r2SCAN+D3(BJ) run on Ta2TiNb12 (I4/m), -1.5% uniaxial strain along [001] finished: theoretical band gap = 0.00 eV
HSE06 run on SiSe (F-43m) finished: theoretical band gap = 0.00 eV
HSE06+D3 run on HfZr2S5Te (P1), -2% biaxial strain in the (001) plane finished: volume = 24.1 Å³ per atom
rSCAN run on NaBa2O6Br (Fm-3m) finished: mean electron mass = 0.52 electron masses
r2SCAN run on MgCoZn2O6 (R3, rhombohedral), under an applied pressure of 5 GPa finished: lattice constant a = 4.992 Å, lattice constant c = 13.18 Å, density = 5.428 g/cm³, mean distance to the nearest neighbour = 1.876 Å, mean distance from the Co site to its 6 nearest neighbours = 1.839 Å
SevenNet-0 (machine-learned potential) run on hexagonal Ni3Sn finished: energy of formation = -0.20 eV per atom [experiment: formation enthalpy -99.6 kJ/mol (LT, 298 K, nominal composition Ni0.74Sn0.26, tin solution calorimetry)]
r2SCAN run on NaBe4Sb3 (R-3m, rhombohedral) finished: theoretical band gap = 0.00 eV
LDA run on SrPtZn4 (P-6m2) finished: density of states within about 0.2 eV of the Fermi level = 0.517 states/eV per atom
PET-OMat-S (machine-learned potential) run on Zr6VCrMn8 (I4/mmm, tetragonal) (remark: without LO-TO splitting) finished: top optical phonon = 255 cm⁻¹
WC run on PdCo3GeSi3 (R3, rhombohedral) finished: theoretical band gap = 0.00 eV
PBEsol run on SnTe2 (Fd-3m, cubic) finished: Poisson's ratio (Hill average) = 0.369, longitudinal speed of sound in a polycrystal = 2.529 km/s, transverse speed of sound in a polycrystal = 1.151 km/s, elastic Debye temperature = 122.2 K
BEEF-vdW run on MgPb4SSe4 (I4/m, tetragonal) finished: volume = 28.5 Å³ per atom
HSE06 run on FeGe2SeTe2 (C2/m, monoclinic) (remark: doubtful: the cell's symmetry or starting geometry may have kept it from a lower structure) finished: net moment = 0.00 μB per atom
r2SCAN run on A15 V3Pd, [111] axis strained by +1.5%, remaining dimensions unchanged finished: mean distance to the nearest neighbour = 2.471 Å, shortest distance from V to its first shell of neighbours = 2.402 Å, longest distance from V to its first shell of neighbours = 2.970 Å
PBEsol run on Pd9InSn2 (P4/mmm, tetragonal), using the Ni9InSn2 cell parameters finished: density of states within about 0.4 eV of the Fermi level = 0.465 states/eV per atom
r2SCAN run on V3Mo5 (P4/mmm, tetragonal) (remark: doubtful: two programs disagree under PBEsol) finished: refractive index at 589 nm = 3.911, extinction coefficient at 589 nm = 3.762, extinction coefficient at 193 nm = 2.973
r2SCAN+SOC run on TaW3S4Se4 (Imm2, orthorhombic) finished: density of states within about 0.4 eV of the Fermi level = 0.263 states/eV per atom
r2SCAN run on Ta10Si6C (P-31m, trigonal) finished: energy of formation = -0.66 eV per atom
HSE06 run on CsLuZnF6 (P312) finished: theoretical band gap = 7.64 eV
PET-OMAD-S (machine-learned potential) run on CaCu6Ga2 (P4/mmm) finished: volume = 14.6 Å³ per atom
EAM (force field) run on MoPt4Ni3 (I4/mmm, tetragonal) (remark: without LO-TO splitting) finished: top optical phonon = 230 cm⁻¹
HSE06@PBE run on InGa7Se7S (P3m1, trigonal), under an applied pressure of 6 GPa finished: theoretical band gap = 1.36 eV
PBEsol run on As2Se3, ultrathin sheet, -1.2% equibiaxial in-plane strain finished: energy relative to the unstrained cell = 2.232 meV/atom, mean in-plane stress, positive in tension = -0.702 N/m
PBEsol run on Ca2Co2N3 (C2/m) (remark: doubtful) finished: density of states within about 0.2 eV of the Fermi level = 0.670 states/eV per atom, spin polarisation near the Fermi level = -16.79 %, largest spin moment on one atom = 0.435 μB
r2SCAN run on Rb2TlBr3 (Immm, orthorhombic), using the K2TlBr3 cell parameters finished: elastic Debye temperature = 129.3 K
r2SCAN+rVV10 run on HfZrGeO6 (P3m1, trigonal) finished: mean electron mass = 1.24 electron masses
HSE06 run on Mg3Zn4Te7 (Cm, monoclinic) finished: bulk modulus = 43 GPa
r2SCAN+rVV10 run on Ti5WRu4 (P4/mmm) (remark: doubtful: it includes the strain energy of another functional's geometry) finished: energy of formation = -0.66 eV per atom
SCAN+rVV10 run on AgSn2Se3 (C2/m, monoclinic), C2/m-type ordering (remark: doubtful: it includes the strain energy of another functional's geometry) finished: energy relative to the Immm order = 5.061 meV/atom
TPSS run on D024 TiPt3 finished: density of states within about 0.4 eV of the Fermi level = 0.561 states/eV per atom
PBEsol run on Cu4Cd3PbBi4 (P-43m, cubic) finished: volume = 22.8 Å³ per atom
PBEsol run on MnFe3Co2Pt4 (Pmm2, orthorhombic), using the MnFe3Co2Ni4 cell parameters (remark: doubtful: the cells may be in different spin or electronic states, so their differences needn't come from the stated change) finished: net moment = 0.45 μB per atom